At the DFT-HSE06 level, the (110) surface of InCu3O2 (space group Cmce) (6.9 Å film) shows an E$_{vac}$ − E$_{VBM}$ of 4.96 eV. According to DFT-r2SCAN, tetragonal W$_4$HfO$_{12}$ (space group I4/mmm) has an electronic density of states near the Fermi level (within about 0.4 eV) of 0.288 states/eV per atom. At the MACE-MPA-0 (machine-learned potential) level, a neutral Ge$_{Sn}$ center in orthorhombic Si$_4$Ge$_3$Sn (space group Pmm2) (32-atom simulation cell, with respect to the elemental phases) shows an E$_{form}$ of -0.27 eV. According to PET-OMat-S+D3(BJ) (machine-learned potential), monoclinic PtHf$_2$Se$_4$TeS (space group Cm) has an isotropic shear modulus μ (Hill approximation) of 22.64 GPa, a Hill-averaged Young's modulus of 56.28 GPa, a Γ-point frequency of the computational cell's topmost phonon branch of 314.1 cm⁻¹ and a polycrystalline Poisson's ratio ν (Hill average) of 0.243. At the DFT-PBEsol level, a Cu$_{Mn}$ center in monoclinic PtFe$_9$Mn$_2$ (space group P2/m) (1 in every 6 substituted) shows an electronic density of states near the Fermi level (within about 0.4 eV) of 1.108 states/eV per atom, a degree of spin polarisation around E$_F$ of 14.04 %, a net spin magnetisation per cell of 68.09 Bohr magnetons and a maximum local spin moment of 2.469 Bohr magnetons. According to DFT-HSE06, tetragonal CuCo$_4$ (space group I4/m) (remark: doubtful: the run may have ended in a false, metastable or unconverged electronic or spin state) has an electronic density of states near the Fermi level (within about 0.2 eV) of 0.341 states/eV per atom, a degree of spin polarisation around E$_F$ of -39.71 % and a maximum local spin moment of 2.072 Bohr magnetons. According to DFT-PBEsol, the (11-20) facet of rhombohedral BiCa$_2$S (space group R-3m) (4.0 Å thick film) has a workfunction of 2.95 eV. At the DFT-PBEsol level, orthorhombic AcLaBa$_2$O$_4$I$_2$ (space group Amm2) shows a bulk modulus B$_0$ of 37 GPa. According to DFT-r2SCAN, a Ta$_{Ti}$ center in orthorhombic CuPdRhTi (space group Pmmm) (1 in every 8 substituted) has a unit-cell parameter a of 3.510 Å, a b of 3.845 Å, a length of lattice vector c of 4.083 Å, an average distance from the dopant site to its 12 nearest neighbors of 2.706 Å and a change in average atomic volume of 0.643 %. According to DFT-PBEsol, the (11-20) facet of rhombohedral GaCu$_2$NiSc$_4$ (space group R-3m) (11.4 Å thick film) has a theoretical energy gap of 0.00 eV. At the r2SCAN+SOC level, tetragonal AlAu$_2$Pd$_2$ (space group I4/mmm) (remark: doubtful: it includes the strain energy of another functional's geometry) shows a formation energy from the elements of -0.51 eV/atom. According to MACE-MPA-0 (machine-learned potential), a neutral N$_{i}$ center in monoclinic Al$_7$Ti (space group P2/m) (Ti-rich limit, 32-atom supercell) has an E$_{form}$ of -1.45 eV. At the DFT-r2SCAN level, the (11-20) surface of Y2SSeH2 (space group P-3m1) (5.6 Å film) shows an E$_{vac}$ − E$_{CBM}$ of 2.90 eV. According to DFT-HSE06, the (100) surface of Na2PdH4 (space group I4/mmm) (13.1 Å film) has a theoretical minimum direct band gap of 3.457 eV. According to r2SCAN+D3(BJ)-ATM, a Zn$_{Ga}$ center in hexagonal GaMo$_2$TiC$_2$ (space group P6$_3$/mmc) (1 in every 8 substituted) has an electronic density of states near the Fermi level (within about 0.4 eV) of 0.395 states/eV per atom. According to DFT-r2SCAN, a neutral Sc$_{Al}$ center in tetragonal AlScY$_2$N$_4$ (space group I-4) (periodic cell with 40 atoms) has an average outward displacement of the defect's nearest neighbors of 0.153 Å and a largest displacement magnitude among host-lattice atoms of 0.159 Å. According to DFT-PBEsol, a Ba$_{K}$ center in triclinic KGeTe$_3$ (space group P-1) (1 in every 6 substituted) has a ΔE$_{sub}$ of -1.40 eV. According to TASK, a N$_{S}$ center (site 1 of 6) in trigonal Cd$_2$MgS$_3$ (space group P3m1) (1 in every 18 substituted) (remark: doubtful: the moment doesn't fit the electron count, so bands are partly filled on this k-mesh) has a net spin magnetisation per cell of 0.872 Bohr magnetons and a maximum local spin moment of 0.277 Bohr magnetons. At the DFT-PBEsol level, a Re$_{Sr}$ center (17-fold site) in β-Sr$_2$SiO$_4$ (space group P2$_1$/c) (1 in every 16 substituted) (remark: doubtful: two programs disagree under PBEsol) shows a maximum local spin moment of 1.680 Bohr magnetons. At the DFT-PBEsol level, Bi substituting for Te (next to 3 Hf) in a sheet of Hf2TiSe2Te4 (1 in 12) shows a workfunction of 4.88 eV. At the vdW-DF3-opt1 level, tetragonal BaLi$_2$SiTe$_4$ (space group I-42m) shows a theoretical largest gap near E$_F$ of 0.528 eV and a theoretical energy of the lowest unoccupied state relative to the highest occupied state of 0.528 eV. At the HISS level, tetragonal NiMg$_5$ (space group P4/mmm) shows an electronic density of states near the Fermi level (within about 0.2 eV) of 0.294 states/eV per atom. At the HLE16 level, the (001) surface of RbNaMgO2 (space group C2/c) (6.9 Å film) shows an E$_{vac}$ − E$_{CBM}$ of 1.51 eV. According to DFT-HSE06, rhombohedral ScO (space group R-3m) (remark: doubtful: it includes the strain energy of another functional's geometry) has a formation energy from the elements of -3.04 eV/atom. According to DFT-PBEsol, tetragonal InRh$_3$Mg$_2$ (space group P4/mmm) has a bulk modulus B$_0$ of 142 GPa. According to vdW-DF, the (001) facet of tetragonal InBa$_4$O (space group I4$_1$/a) (13.5 Å thick film) has an electronic density of states near the Fermi level (within about 0.2 eV) of 1.003 states/eV per atom. According to DFT-PBEsol, the (110) surface of SrMg4 (space group I4/m) (10.2 Å film) has a workfunction of 3.69 eV. According to DFT-r2SCAN, ZrTa2Fe3 (space group P4/mmm) has a unit-cell parameter a of 3.087 Å, a length of lattice vector c of 9.414 Å, a density ρ of 11.49 g cm⁻³, an average distance from each atom to its closest neighbor of 2.650 Å and a minimum interatomic distance of 2.611 Å. According to DFT-PBEsol, a Se$_{Br}$ center (next to 2 K and 2 Sr) in orthorhombic SrKBr$_3$ (space group Cmcm) (1 in every 18 substituted) has a theoretical largest gap near E$_F$ of 3.117 eV and a theoretical energy of the lowest unoccupied state relative to the highest occupied state of 0.380 eV. According to DFT-r2SCAN, the (110) facet of tetragonal RhSc$_4$Mg$_3$ (space group P4/mmm) (6.9 Å thick film) has an average distance from each atom to its closest neighbor of 2.945 Å, a slab thickness between the outermost nuclei of 4.696 Å and a minimum interatomic distance of 2.600 Å. At the rev-vdW-DF2 level, orthorhombic AlGaS$_3$ (space group Pnma) (remark: doubtful: it includes the strain energy of another functional's geometry) shows a formation energy from the elements of -1.01 eV/atom. According to DFT-r2SCAN, Fe2Co2Pt (space group R3m) has an electronic density of states near the Fermi level (within about 0.4 eV) of 0.716 states/eV per atom, a degree of spin polarisation around E$_F$ of -59.37 % and a maximum local spin moment of 3.097 Bohr magnetons.